Q: What does r²SCAN+U give for Fe21O23 [P1]?
A: The single-crystal elastic constant C24 is 2.7 GPa, the single-crystal elastic constant C25 is 9.1 GPa, the single-crystal elastic constant C26 is -0.2 GPa, the single-crystal elastic constant C34 is -7.6 GPa, the single-crystal elastic constant C35 is 3.0 GPa and the single-crystal elastic constant C36 is 1.4 GPa.

Task: estimate the r²SCAN+rVV10 result for Au2(Se6)(AsF6)2 [P-1].
Answer: single-crystal elastic constant C24 -4.0 GPa, single-crystal elastic constant C25 5.4 GPa, single-crystal elastic constant C26 4.4 GPa, single-crystal elastic constant C34 4.3 GPa, single-crystal elastic constant C35 -8.7 GPa and single-crystal elastic constant C36 -7.0 GPa

Q: What does r²SCAN give for BiIn2Pd9 [P4/mmm]?
A: The single-crystal elastic constant C11 is 187 GPa, the single-crystal elastic constant C12 is 142 GPa, the single-crystal elastic constant C13 is 137 GPa, the single-crystal elastic constant C33 is 187 GPa, the single-crystal elastic constant C44 is 64.6 GPa and the single-crystal elastic constant C66 is 65.5 GPa.

Task: estimate the r²SCAN result for Ag4AuMg [C2/m].
Answer: single-crystal elastic constant C46 -0.8 GPa